DFT results

compound; system; functional; remark; smallest eigenvalue of the on-site force-constant matrix of B [eV/Å²]; B self-force constant in the principal direction of intermediate stiffness [eV/Å²]; B self-force constant along the stiffest principal axis [eV/Å²]
hexagonal InN; point defect B_In, charge state +1, 1 unpaired electron, off-center B; DFT-HSE06; from a small supercell, whose images affect the defect strongly; 16.5; 23.1; 23.4